First-principles data

- bare α-quartz SiO2(0001), closed by siloxane bridges, etch step (*O)2SiF2 + HF(g) + HF(g) → (*O)SiF3 + *OH + HF(g) (HF breaking the Si-O back bond, with a second HF as the proton's relay; once the site has reacted with 2 HF), 1.44 nm² cell: HSE06-D3(BJ)//r2SCAN+rVV10 with a ωB97M-V cluster correction (remark: not checked against measurements; a better way to the gas may need less) energy required to desorb the volatile reaction product 0.33 eV